Calculated properties

compound  method  remark  result
Fm-3m Pt(100) on Fm-3m PbSe(100)  r²SCAN+rVV10  this method failed a lab check: work of separation  ideal work of separation 2.05 J/m²
BaPdS₂(110) with a hexagonal C(0001) overlayer  r²SCAN+rVV10  this method failed a lab check: work of separation  ideal work of separation 0.346 J/m²
BPO₄(100) with a δ-NbN(100) overlayer  r²SCAN+rVV10  this method failed a lab check: work of separation  ideal work of separation 0.627 J/m²
Pd(001) on La2O3(0001) (A-type sesquioxide structure)  r²SCAN+rVV10  this method failed a lab check: a work of adhesion's change between two substrates  ideal work of separation 1.40 J/m²; effective work of adhesion min(W_sep, 2γ_metal) 1.40 J/m²; contact angle (CA) 110 degrees
MnAs(101̄0) with a Li(110) overlayer  r²SCAN+rVV10  -  ideal work of separation 1.89 J/m²; minimum distance across the interface d_min 2.50 angstrom; contact potential difference (CPD) -1.61 eV
Cu₂ZnSiS₄(110) with a TaB₂(101̄2) overlayer, lattice match 2  r²SCAN+rVV10  this method failed a lab check: work of separation  ideal work of separation 1.52 J/m²
P-3m1 Nd2O2Se(0001) on I-42d CuGaSe2(101)  r²SCAN+rVV10  -  ideal work of separation 0.488 J/m²; minimum distance across the interface d_min 1.93 angstrom; interface dipole Δ -0.996 eV
C2/c CaAl4O7(110) on I4/mmm RbAgO(110)  r²SCAN+rVV10  -  ideal work of separation 1.53 J/m²; minimum distance across the interface d_min 1.76 angstrom; interface dipole Δ 2.94 eV
WSe₂(0001) with a RbLaS₂(0001) overlayer  r²SCAN+rVV10  -  ideal work of separation 0.189 J/m²; minimum distance across the interface d_min 3.48 angstrom; interface dipole Δ -1.45 eV
LuVO₄(110) with a SrS(100) overlayer  r²SCAN+rVV10  -  ideal work of separation 0.484 J/m²; minimum distance across the interface d_min 2.52 angstrom; interface dipole Δ -0.618 eV
hexagonal MoS₂(0001) with an AlN(0001)A overlayer  r²SCAN+rVV10  -  ideal work of separation 0.791 J/m²; minimum distance across the interface d_min 2.53 angstrom; interface dipole Δ 0.00315 eV
Ta(110) with a Ni₃P(110) overlayer  r²SCAN+rVV10  -  ideal work of separation 4.19 J/m²; minimum distance across the interface d_min 2.42 angstrom; contact potential difference (CPD) -0.0662 eV
ZnAl₂O₄(110) with an IrO₂(100) overlayer  r²SCAN+rVV10  this method failed a lab check: work of separation  ideal work of separation 2.55 J/m²
Pna21 CdP2(100) on I-4 Cu2ZnSnS4(001), fit 3  r²SCAN+rVV10  -  ideal work of separation 1.22 J/m²; minimum distance across the interface d_min 2.24 angstrom; interface dipole Δ 0.261 eV
hexagonal CdSe(112̄0) with a K₂S₃(010) overlayer  r²SCAN+rVV10  -  ideal work of separation 0.484 J/m²; minimum distance across the interface d_min 2.59 angstrom; interface dipole Δ -2.14 eV
Ru(0001) on top of BeAl₂O₄(100)  r²SCAN+rVV10  this method failed a lab check: a work of adhesion's change between two substrates  ideal work of separation 1.74 J/m²; effective work of adhesion min(W_sep, 2γ_metal) 1.74 J/m²; contact angle (CA) 118 degrees
Pm-3m LaCd(110) on I-42m Cu2CdGeSe4(001)  r²SCAN+rVV10  this method failed a lab check: work of separation  ideal work of separation 1.97 J/m²
P-62m Pt2Ge(10-10) on P6/mmm YB2(10-11)  r²SCAN+rVV10  -  ideal work of separation 3.63 J/m²; minimum distance across the interface d_min 2.21 angstrom; contact potential difference (CPD) 1.73 eV
Pm-3m TmMg(100) on Fddd TiSi2(111)  r²SCAN+rVV10  -  ideal work of separation 3.22 J/m²; minimum distance across the interface d_min 2.70 angstrom; contact potential difference (CPD) -1.42 eV
SiB₃(100) with a Ta₃B₂(100) overlayer  r²SCAN+rVV10  this method failed a lab check: work of separation  ideal work of separation 5.33 J/m²
Cu(111) with a TaTe₂(201̄) overlayer  r²SCAN+rVV10  -  ideal work of separation 1.21 J/m²; minimum distance across the interface d_min 2.57 angstrom; contact potential difference (CPD) 0.0585 eV
ZrIr₃(111) with a Zn(0001) overlayer  r²SCAN+rVV10  -  ideal work of separation 3.25 J/m²; minimum distance across the interface d_min 2.47 angstrom; contact potential difference (CPD) -0.477 eV
TaRuSb(110) with a Hf₅Te₄(100) overlayer  r²SCAN+rVV10  this method failed a lab check: work of separation  ideal work of separation 1.94 J/m²
tetragonal BaTiO₃(100) with a TaB(010) overlayer  r²SCAN+rVV10  this method failed a lab check: work of separation  ideal work of separation 3.26 J/m²